First-principles data

compound  space group  case  theory  result
V2O  P21/c  without spin polarization  r²SCAN  cell volume per atom 10.5 Å³ per atom
Ti2In2N  P-3m1  -  r²SCAN  ρ 6.89 g/cm³; energy relative to competing phases 123 meV/atom; cohesive energy Ec 4.64 eV per atom; density of states at the Fermi level 0.84 per eV per atom